formula	symmetry	theory	remark	ΔE_f [eV atom⁻¹]
orthorhombic Ge5Si4C	Imm2	MACE-MPA-0 (machine-learned potential)	-	0.21
tetragonal Al2CoIr2MnTi2	P-4m2	DFT (r2SCAN)	doubtful	-0.83
TaWNbC3	P3m1	WC	doubtful: it includes the strain energy of another functional's geometry	-0.39
rhombohedral SnIn2Cu4	R-3m	vdW-DF-cx	doubtful: it includes the strain energy of another functional's geometry	0.26
NiAg2Mn2O6	R3	AM05	doubtful: it includes the strain energy of another functional's geometry	-1.11
monoclinic Pd3Se4	C2/m	r2SCAN+rVV10	doubtful: it includes the strain energy of another functional's geometry	-0.32
CsNaI2O6	Pm	hybrid DFT (HSE06)	-	-0.89
monoclinic InSbP2O8	C2/m	WC	doubtful: it includes the strain energy of another functional's geometry	-1.76